Crystal	Symmetry	Case	Functional	Remark	Result
AgTi2Zn	No. 123	-	MACE-MPA-0 (machine-learned potential)	-	frequency of the lowest Γ-point optical mode (negative values denote imaginary frequencies) 95.14 cm⁻¹
C	-	2D sheet, uniaxially strained in-plane by -1%, normal to a shortest lattice vector	LCBOP (force field)	-	frequency of the lowest Γ-point optical mode (negative values denote imaginary frequencies) 817.5 cm⁻¹
TaSbO5	Pmma	-	vdW-DF-cx	-	frequency of the lowest Γ-point optical mode (negative values denote imaginary frequencies) -120.7 cm⁻¹
Al2NP	No. 187	-	LDA	-	frequency of the lowest Γ-point optical mode (negative values denote imaginary frequencies) -289.5 cm⁻¹
AsBaLi	No. 187	-	r²SCAN	doubtful	frequency of the lowest Γ-point optical mode (negative values denote imaginary frequencies) 84.02 cm⁻¹
O6PbSbTa	No. 216	-	GGA-PBEsol	-	frequency of the lowest Γ-point optical mode (negative values denote imaginary frequencies) -78.29 cm⁻¹; relative permittivity εr (electronic contribution, averaged over directions) 5.451; orientationally averaged refractive index in the long-wavelength limit 2.335; ne − no 0.000
ordered Mg0.5Zn0.5O	No. 65	(001) in-plane biaxial strain of +1.6%, no out-of-plane cell relaxation	r²SCAN	-	frequency of the lowest Γ-point optical mode (negative values denote imaginary frequencies) 80.80 cm⁻¹
tetragonal BaTiO3	P4mm	+1% biaxial strain in the (110) plane	GGA-PBE	-	frequency of the lowest Γ-point optical mode (negative values denote imaginary frequencies) -150.7 cm⁻¹